{"compound": "Zn2IrRuScMg", "space_group": "P1, No. 1", "method": "r2SCAN", "average distance from Sc to its 12 nearest neighbors [Å]": 2.826}